Calculated properties

With r2SCAN, we obtain for RhNi6Zr2 (C2/m, No. 12) an atomic volume of 13.2 Å^3/atom.

Calculations on HfTi4O10 (P-421m) with r2SCAN+U yield an atomic volume of 10.9 Å^3/atom.

Calculations on Ti2Hf5Sc2N10 (C2/m, No. 12) with r2SCAN yield an atomic volume of 11.6 Å^3/atom.

With r2SCAN, we obtain for Cu3S4 (Fd-3m, No. 227) an atomic volume of 16.4 Å^3/atom.

With r2SCAN+U, we obtain for GaCuSrTeO6 (P-1, No. 2) an atomic volume of 13.3 Å^3/atom.

Calculations on Sb15IF48 (Cm, No. 8) (without spin polarization) with optB86b-vdW yield an atomic volume of 15.9 Å^3/atom.

With r2SCAN, we obtain for YIn5B6O18 (P-3, No. 147) an atomic volume of 10.7 Å^3/atom.

With r2SCAN, we obtain for LaY2AuO6 (P-1) an atomic volume of 14.1 Å^3/atom.